First-principles data

PBEsol run on GdB4 (space group P4/mbm, #127), C_{B} (site 3 of 3), 1/32 substitution finished: substitution energy = 1.19 eV
PBEsol run on Sc2Zn2O5(10-10) (space group P-3m1, #164), d_slab = 8.3 Å finished: calculated smallest direct gap = 1.996 eV